DFT results

1. LaSc(BO3)2 (space group P-1): r2SCAN meta-GGA static k value 14.2
2. BaPa<sub>2</sub>O<sub>6</sub> (space group #62): r2SCAN meta-GGA static k value 16.4
3. Mg4Ti3O10 (space group C2): HSE06 hybrid DFT static k value 21.0
4. NaSbTe2 (space group Fd-3m): r2SCAN+rVV10 static k value 91.6